{"formula": "UOBr4", "sg": "I4/m", "case": "temperature: 600, doping: 20", "xc": "a constant relaxation time in r2SCAN with spin-orbit coupling", "thermopower at 600 K for electron doping of 10²⁰ cm⁻³ within the constant scattering time approximation [uV/K]": -394, "p-type Seebeck coefficient S (CRTA, p = 10²⁰ cm⁻³, T = 600 K) [uV/K]": 383}
{"formula": "NaCu2S2", "sg": "I4/mmm", "xc": "r2SCAN", "magnetic moment [μB/atom]": 0.00}
{"formula": "SrTl2In2", "sg": "I4/mmm", "case": "wavelength: 300, thickness: 10", "xc": "PBEsol, from the optical spectrum", "plasma frequency of the Drude term [eV]": 4.83}
{"formula": "SrSnP2Se6", "sg": "P2_1", "xc": "r2SCAN+rVV10", "V/N [A^3/atom]": 26.2}